Calculated properties

Within HSE06, the (1 0 0) Zn2Si2SbAs3 surface (space group C2, #5) (a half-occupied layer of SbAs termination above ZnSi, from the bulk band edges) is found to have an ionization potential of 5.4 eV.